Within rev-vdW-DF2, CH3O-precovered (7.8 nm⁻²), Si-terminated NbSi2(10-12) with adsorbed SiH3SiH2SiH2 (in-plane cell area 1.53 nm²) (remark: the surface itself rearranges; the layer rearranges into a higher form than its reference, and a lower one may exist) is found to have a d(Si_ads–Nb_surf), shortest of 2.60 Å, a shortest bond from adsorbate Si to surface Si of 2.70 Å, a d(H_ads–Si_surf), shortest of 1.80 Å, a d(H_ads–Nb_surf), shortest of 1.89 Å, a longest Si–H bond in the adsorbed species of 1.76 Å and a longest Si–Si bond in the adsorbed species of 2.39 Å.